First-principles data

Calculations on the aqueous conversion of [In(C3H4N2)2(H2O)4]³⁺ (octahedral, singlet, ligand bound by 2 ring N, protonated at ring N ×2) to [In(C3H4N2)2(H2O)5]³⁺ (pentagonal bipyramidal, singlet, ligand bound by 2 ring N, protonated at ring N ×2) (balanced by liquid water; ligand, in any protonation state: imidazole) with ωB97M-V/SMD//B3LYP-D4 with no outer waters (remark: not checked against measurements) yield a standard Gibbs energy change at 25 °C of 8.1 kJ/mol.
With r2SCAN-D4/SMD//B3LYP-D4 with no outer waters, we obtain for the aqueous conversion of [PbF(H2O)3]⁺ (distorted seesaw, singlet) to [PbF(H2O)2]⁺ (trigonal pyramidal, singlet) (balanced by liquid water) (remark: not checked against measurements) a standard Gibbs energy change at 25 °C of 3.3 kJ/mol.
Calculations on the aqueous conversion of [Cu(C3H6NO2)(H2O)4]⁺ (octahedral, doublet, ligand bound by 1 amine N and 1 carboxyl O) to [Cu(C3H6NO2)(H2O)2]⁺ (square planar, doublet, ligand bound by 1 amine N and 1 carboxyl O) (balanced by liquid water; ligand, in any protonation state: β-alaninate) with ωB97M-V/SMD//B3LYP-D4 with no outer waters (remark: not checked against measurements) yield a standard Gibbs energy change at 25 °C of 12.7 kJ/mol.
With LC-ωPBE-D3(BJ)/SMD//B3LYP-D4 with no outer waters, we obtain for the aqueous conversion of [Ti(C6H7O7)(OH)(H2O)3]²⁺ (distorted octahedral, singlet, ligand bound by 1 alcohol O and 1 carboxyl O, protonated at carboxyl O ×3) to [Ti(C6H8O7)(OH)2(H2O)3]²⁺ (octahedral, singlet, ligand bound by 1 carboxyl O, protonated at alcohol O and carboxyl O ×3) (balanced by liquid water; ligand, in any protonation state: citrate) (remark: not checked against measurements) a standard Gibbs energy change at 25 °C of 38.4 kJ/mol.
Calculations on the aqueous conversion of [Ca(HPO4)(H2O)7] (dodecahedral, singlet, ligand bound by 1 phosphoryl O, protonated at phosphoryl O) to [Ca(HPO4)(H2O)5] (octahedral, singlet, ligand bound by 1 phosphoryl O, protonated at phosphoryl O) (balanced by liquid water; ligand, in any protonation state: phosphate) with LC-ωPBE-D3(BJ)/SMD//B3LYP-D4 with no outer waters (remark: not checked against measurements) yield a standard Gibbs energy change at 25 °C of -13.5 kJ/mol.
With PBE0-D3(BJ)/SMD//B3LYP-D4 with no outer waters, we obtain for the aqueous conversion of [WO2(H2PO4)(OH)(H2O)2] (distorted octahedral, singlet, ligand bound by 1 phosphoryl O, protonated at phosphoryl O ×2) to [WO2(H3PO4)(OH)2(H2O)] (octahedral, singlet, ligand bound by 1 phosphoryl O, protonated at phosphoryl O ×3) (balanced by liquid water; ligand, in any protonation state: phosphate) (remark: not checked against measurements) a standard Gibbs energy change at 25 °C of 5.0 kJ/mol.
Calculations on the aqueous conversion of [Mn(OH)2(H2O)3] (distorted trigonal bipyramidal, sextet) to [Mn(OH)2(H2O)] (trigonal planar, sextet) (H₂O(l) used to balance the equation) with ωB97M-V/SMD//B3LYP-D4 with no outer waters (remark: not checked against measurements) yield a standard Gibbs energy change at 25 °C of 27.1 kJ/mol.
Calculations on the aqueous conversion of [Co(C2H3O2)(OH)(H2O)4] (octahedral, quartet, ligand bound by 1 carboxyl O) to [Co(C2H3O2)(OH)(H2O)3] (trigonal bipyramidal, quartet, ligand bound by 1 carboxyl O) (balanced by liquid water; ligand, in any protonation state: acetate) with PBE0-D3(BJ)/SMD//B3LYP-D4 with no outer waters (remark: not checked against measurements) yield a standard Gibbs energy change at 25 °C of -6.6 kJ/mol.
With PBE0-D3(BJ)/SMD//B3LYP-D4 with no outer waters, we obtain for the aqueous conversion of [Sr(SO4)(H2O)7] (dodecahedral, singlet, ligand bound by 1 sulfuryl O) to [Sr(SO4)(H2O)6] (pentagonal bipyramidal, singlet, ligand bound by 1 sulfuryl O) (balanced by liquid water; ligand, in any protonation state: sulfate) (remark: not checked against measurements) a standard Gibbs energy change at 25 °C of -2.4 kJ/mol.
Calculations on the aqueous conversion of [Cu(C2H3O2)2(H2O)3] (square pyramidal, doublet, ligand bound by 2 carboxyl O) to [Cu(C2H3O2)2(H2O)4] (octahedral, doublet, ligand bound by 2 carboxyl O) (balanced by liquid water; ligand, in any protonation state: acetate) with LC-ωPBE-D3(BJ)/SMD//B3LYP-D4 with no outer waters (remark: not checked against measurements) yield a standard Gibbs energy change at 25 °C of 15.6 kJ/mol.
Calculations on the aqueous conversion of [CeF3(OH)]⁻ (tetrahedral, doublet) to [CeF3(OH)(H2O)2]⁻ (octahedral, doublet) (H₂O(l) used to balance the equation) with ωB97M-V/SMD//B3LYP-D4 with no outer waters (remark: not checked against measurements) yield a standard Gibbs energy change at 25 °C of 7.7 kJ/mol.
Calculations on the aqueous conversion of [Zn(CHO2)(H2O)5]⁺ (octahedral, singlet, ligand bound by 1 carboxyl O) to [Zn(CHO2)(H2O)3]⁺ (trigonal bipyramidal, singlet, ligand bound by 2 carboxyl O) (balanced by liquid water; ligand, in any protonation state: formate) with LC-ωPBE-D3(BJ)/SMD//B3LYP-D4 with no outer waters (remark: not checked against measurements) yield a standard Gibbs energy change at 25 °C of 2.6 kJ/mol.